Computed values

With r2SCAN+D3(BJ), we obtain for C<sub>4</sub>H<sub>7</sub>BrINS<sub>2</sub> (Cc) (-1.5% uniaxial strain along [100]) a calculated minimum direct band gap of 2.678 eV.